Compound	Symmetry	Method	Superconducting temperature by anisotropic Eliashberg theory in r2SCAN [K]
hexagonal Sc6Bi5Te	P-62m, no. 189	anisotropic Eliashberg theory in r2SCAN	0.0